First-principles data

Compound  Space group  Case  Theory  Remark  Result
rhombohedral Hg5SSeTe3  #160  -  HISS  -  mean atomic volume 31.6 A^3/atom
trigonal caesium hexachloroplumbate(IV)  P-3m1, #164  -  HISS+SOC  -  elastic stiffness constant C<sub>33</sub> 10.18 GPa; elastic stiffness constant C<sub>44</sub> 0.77 GPa; polycrystalline Poisson's ratio ν (Hill average) 0.330; polycrystalline P-wave velocity 1.782 km/s; S-wave velocity of the polycrystalline material 0.898 km/s; Debye temperature from elastic constants 93.48 K
MnFeZnAl3  I4/mmm  on the lattice of MnFeAgAl3  AM05  -  density of states within about 0.4 eV of the Fermi energy 0.787 states/eV per atom; spin polarisation near the Fermi level -48.82 %; largest local spin magnetic moment μ<sub>spin</sub> 1.946 μB
tetragonal Ga<sub>2</sub>InRh  I-4m2, #119  -  PBEsol+DMFT  -  long-time d-shell moment in the paramagnet (maximum over sites) 0.093 μB; maximum equal-time d-shell moment 1.157 μB; quasi-particle mass in units of the bare band mass 1.077
alpha-copper indium selenide  -  biaxial ε<sub>∥</sub> = +2.4%, (110) plane  PET-OMat-S (machine-learned potential)  -  strain energy per atom 8.667 meV atom⁻¹; average in-plane stress (σ<sub>xx</sub> + σ<sub>yy</sub>)/2 (tensile > 0) 2.225 GPa
orthorhombic GeSn  Pmna, #53  +1% [010] uniaxial strain  r2SCAN+D3(BJ)  -  density of states within about 0.2 eV of the Fermi energy 0.071 states/eV per atom; strain energy per atom 0.830 meV atom⁻¹; tension-positive uniaxial stress 0.889 GPa
trigonal CdMg<sub>2</sub>O<sub>4</sub>Zn  P3m1, #156  -  PBEsol  -  lowest zone-center optical phonon frequency (negative if imaginary) 54.04 cm-1
cubic GeW  P2<sub>1</sub>3, #198  -  PBEsol  -  lowest zone-center optical phonon frequency (negative if imaginary) 89.42 cm-1
orthorhombic GaHf<sub>3</sub>Rh<sub>6</sub>Zn<sub>2</sub>  Immm, #71  at 5 gigapascals  PBEsol  without LO-TO splitting  maximum zone-center phonon frequency (no LO-TO splitting) 219 cm-1
orthorhombic FPdS<sub>2</sub>  C222<sub>1</sub>, #20  -  r2SCAN  -  mean atomic volume 16.5 A^3/atom
costibite cobalt sulfoantimonide  Pmn2<sub>1</sub>, #31  -  r2SCAN  -  formation energy per atom -0.38 eV atom⁻¹
triclinic GeS<sub>4</sub>Se<sub>4</sub>Si<sub>3</sub>  P1, #1  -  r2SCAN+D3(BJ)  -  Γ-point frequency of the computational cell's topmost phonon branch 582.4 cm-1; energy of mixing ΔE<sub>mix</sub> (reference states: SiSSe and GeSSe, both in space group P21/c) 0.515 meV atom⁻¹